Computed values

1. bare MgO(100), surface Mg atom (bonded to 5 O, and to Cl of the adsorbate; 0.1 Å above the adsorbate-free surface's top heavy atom; one of 3 alike) beside intact adsorbed SiHCl3, coverage 0.71 per nm²: HSE06 ΔSCF on r²SCAN+rVV10 geometries (remark: its lab check passed, but had no case like this; its calibration, in a metal, may not carry over; a bond of the surface opens) core-level Mg 2p3/2 binding energy (from the vacuum level of the adsorbate-free surface, calibrated to one measured line) 53.94 eV
2. dried amorphous SiO$_{2}$ surface with strained, exposed Si and a free OH density of 1.4 nm⁻², Mg atom (bonded to 6 C, and to O of the surface) of intact adsorbed MgCp2, coverage 0.69 per nm²: r²SCAN ΔSCF on r²SCAN+rVV10 geometries (remark: its lab check passed, but had no case like this; one small patch, and a learned potential made the glass; the surface is metastable, as it has a lower form; partly dissociated, with a bond stretched by over 18%; its calibration, in a metal, may not carry over; at best metastable, as a reacted form is lower) core-level Mg 2p3/2 binding energy (from the vacuum level of the adsorbate-free surface, calibrated to one measured line) 57.28 eV